Simulation summary

We ran transition-state theory on PBE0-D3(BJ)//ωB97M-V on the gas-phase reaction Ta(NtBu)(NEt2)3 + SiH4 → Ta(NtBu)H(NEt2)2 + SiH3(NEt2) (remark: not checked against measurements; the saddle lies below the separated products) and found that its log10 k_eff (s⁻¹) per molecule at 100 Pa co-reactant pressure and 200 °C is -4.7, its log10 k_eff (s⁻¹) per molecule at 100 Pa co-reactant pressure and 300 °C is -3.7 and its log10 k_eff (s⁻¹) per molecule at 100 Pa co-reactant pressure and 400 °C is -2.9.
When gaseous SiBrI⁻ (doublet, anion of: bromoiodosilylene) is calculated with ωB97X-D3(BJ), the R_Si–Br is 2.370 Å, the R_Si–I is 2.588 Å and the angle subtended at Si by Br and I is 98 degrees.
We ran r2SCAN ΔSCF on the nearest metal to an H on metal at an O vacancy holding two H (charge 0) in amorphous In-Ga-Zn oxide (In:Ga:Zn = 10:1:1) (remark: not checked against measurements; a learned potential made the glass) and found that its ΔE_B(In 3d) relative to the In average in the defect-free film (mean of 7 sites where the atom is In) is 0.03 eV, its minimum In 3d core-level binding-energy shift over 7 In sites (relative to the In mean in the defect-free film) is -0.23 eV, its In 3d core-level binding energy shift relative to the In average in the defect-free film (maximum over 7 sites where the atom is In) is 0.30 eV and its 1-sigma scatter of the In 3d core-electron binding energy shift (ΔCEBE) across 7 sites where the atom concerned is indium is 0.23 eV.
We ran ωB97M-V/SMD//B3LYP-D4 with no outer waters on aqueous [VO(NH3)(H2O)4]²⁺ (octahedral, doublet) and found that its HOMO eigenvalue is -10.736 eV, its LUMO energy level (E_LUMO, potentially a diffuse state) is -0.104 eV, its ΔG_solv (implicit solvent) is -959.9 kJ mol⁻¹ and its μ about the COM is 10.93 D.